DFT results

AgIn5S8 (F-43m), (100) surface by r²SCAN+rVV10 -> specific surface energy 0.5 J m⁻²
AgCuHgGeTe4 (I-4) by r²SCAN+rVV10 -> width of the photon-energy interval showing hyperbolic behaviour 0.00 eV, chroma in the L*a*b* color space 3, perceptual lightness L* 63, a* value 0.00, b* -3, solar absorptance of a flat surface 64 %
GaAlH4SeSBrCl5 (P1) by DD-r²SCANH with spin-orbit coupling -> computed band-gap energy 6.9 eV
WC-type ruthenium monoboride by r2SCAN meta-GGA -> width of the photon-energy interval showing hyperbolic behaviour 0.27 eV, chroma in the L*a*b* color space 4, perceptual lightness L* 73, a* value 2, b* 4, lowest plasma energy ħω_p over all polarisations 3.77 eV
RbKLiFeF6 (F-43m) by r2SCAN meta-GGA -> percentage of the positive CTE contribution offset by negative-Grüneisen modes at 300 K (r2SCAN) 0.00 %
Na₂SnGeI₃Br₃(022̄1) slab (R3, rhombohedral) by r²SCAN+rVV10 (remark: perhaps lowered by a distortion) -> specific surface energy 0.2 J m⁻²
Sn₃Ta₄O₁₃ (tin tantalum oxide) (R3m, rhombohedral) by G0W0 with spin-orbit coupling -> computed band-gap energy 4.0 eV
ScWO4 (C2/m), temperature: 300 by r2SCAN meta-GGA -> phonon thermal conductivity κ_ph in the direction where it is highest, from the Boltzmann equation with r2SCAN at 300 K 21.62 W m-1 K-1, lattice contribution to the thermal conductivity at 300 K (directional average, single isotope per element, r2SCAN + BTE) 14.20 W m-1 K-1, four-phonon scattering fraction for heat-carrying modes at 300 K from the Boltzmann transport equation with r2SCAN 4.1 %, phonon MFP at 50% of cumulative κ_L at 300 K from the Boltzmann transport equation with r2SCAN 31.0 nm, κ_lat along the a axis at 300 K from the phonon Boltzmann equation in r2SCAN 10.60 W m-1 K-1, lattice thermal cond. κ_latt ∥ b (T = 300 K, r2SCAN, Boltzmann eq.) 21.62 W m-1 K-1
Mn₅Fe₃Si₁₆ (manganese iron silicide) (Cm, monoclinic) by r2SCAN meta-GGA -> maximum magnetic moment on an individual atom 1.50 μ_B, ferromagnetic stabilization energy relative to the lowest competing magnetic order -45 meV per magnetic atom
CaGeN₂ (R3̄m, rhombohedral) by r²SCAN+rVV10 -> shear modulus 96 GPa, tensile modulus 245 GPa
Y₅ZnSb₄ (yttrium zinc antimonide) (I4/m, tetragonal), gap: HSE06, wavelength: 365, period: 100, width: 30, height: 150 by r²SCAN, with independent particles -> refractive index n of the film at 365 nm 2.63, film extinction coefficient at 365 nm 1.87
HfGeTe₄ (P2₁/m, monoclinic) by HSE06 hybrid DFT -> computed E_g (direct) 1.07 eV